HSE06-D3(BJ) on r2SCAN+rVV10 geometries predicts that a bilayer of α-In2Se3 (fourfold side up) on α-In2Se3 (fourfold side down) in AbBcA AcBbA stacking (sites lettered from the bottom, anions in capitals) (remark: not checked against measurements; a layer's own planes slip at some shifts, so it may keep its form only by symmetry; sensitive to the layer spacing, which this method didn't relax) has a relative energy ΔE (reference: AbBcA BaCcB stacking) of 160.88 meV per unit cell.